First-principles data

Ru(0001) with a quarter monolayer of atomic oxygen adsorbed at hcp hollows in a (2×2) arrangement, C atom (bonded to 2 H, C and Si) of intact adsorbed Si(nPr)Cl3, surface coverage 0.99 nm⁻²
functional: r2SCAN ΔSCF on r2SCAN+rVV10 geometries
remark: its lab check passed, but had no case like this; at best metastable, as a reacted form is lower
BE(C 1s) relative to the Fermi edge with single-line experimental calibration: 284.47 eV

amorphous SiO2 with 4.1 Si-CH3 per nm², C atom (in C4H8O; bonded to H, O and C, and to C of the surface) of reacted butanal (turned into C5H11O (with CH3 from the slab, on Si)), coverage 0.69 per nm²
functional: r2SCAN ΔSCF on r2SCAN+rVV10 geometries
remark: its lab check passed, but had no case like this; one small patch, and a learned potential made the glass; other products may be lower
C 1s XPS binding energy referred to the vacuum level of the surface before adsorption and calibrated to a single measured peak: 291.03 eV

pristine NiSi(010) in the Pnma setting with b as the smallest lattice parameter, C atom (bonded to 3 H and C; one of 2 alike) of intact adsorbed acetone, surface coverage 0.89 nm⁻²
functional: RPBE ΔSCF on r2SCAN+rVV10 geometries
remark: its lab check passed, but had no case like this; the thin slab distorts; the surface is metastable, as it has a lower form
BE(C 1s) relative to the Fermi edge with single-line experimental calibration: 284.27 eV

Mo(110) (clean surface), C atom (bonded to 3 H and C; one of 2 alike) of intact adsorbed SiMe3(NEt2), surface coverage 0.89 nm⁻²
functional: r2SCAN ΔSCF on r2SCAN+rVV10 geometries
remark: its lab check passed, but had no case like this; the hole is probably overscreened in this small cell; a charge-transfer final state, so the main line may lie higher
BE(C 1s) relative to the Fermi edge with single-line experimental calibration: 285.58 eV

hydroxylated alpha-phase Al₂O₃ (0001) with 15.3 × 10¹⁴ bridging OH groups per cm², C atom (bonded to 2 H, C and Al; one of 3 alike) of intact adsorbed AlEt3, surface coverage 0.73 nm⁻²
functional: HSE06 ΔSCF on r2SCAN+rVV10 geometries
remark: its lab check passed, but had no case like this
C 1s XPS binding energy referred to the vacuum level of the surface before adsorption and calibrated to a single measured peak: 287.57 eV

hydroxyl-covered monoclinic HfO₂(1̄11) with OH densities of 2.3 nm⁻² (terminal) and 2.3 nm⁻² (bridging), C atom (bonded to O and 2 C) of intact adsorbed acetylacetone (enol), surface coverage 0.76 nm⁻²
functional: PBEsol ΔSCF on r2SCAN+rVV10 geometries
remark: its lab check passed, but had no case like this; at best metastable, as a reacted form is lower; a bond of the surface opens
C 1s XPS binding energy referred to the vacuum level of the surface before adsorption and calibrated to a single measured peak: 291.21 eV

Si(100)-(2×1), with one H on each dimer atom, C atom (in CH3; bonded to 3 H, and to Si of the surface) of reacted GaMe3 (split into C2H6Ga (on Si) and CH3 (on Si)), coverage 0.85 per nm²
functional: HSE06 ΔSCF on r2SCAN+rVV10 geometries
remark: its lab check passed, but had no case like this; other products may be lower
C 1s XPS binding energy referred to the vacuum level of the surface before adsorption and calibrated to a single measured peak: 289.10 eV